K2Li4BiSb [Pmm2, orthorhombic] (ε_[001] = -1.5%, uniaxial) was studied in r²SCAN, where its atomic volume equals 28.1 Å3/atom.
BaCaZn2In2 [P-3m1] was studied in r²SCAN, where its atomic volume equals 27.3 Å3/atom.
SrMgS4 [I222, orthorhombic] was studied in r²SCAN, where its atomic volume equals 22.2 Å3/atom.
ScZn2Si [P4/mmm] was studied in r²SCAN, where its atomic volume equals 15.7 Å3/atom.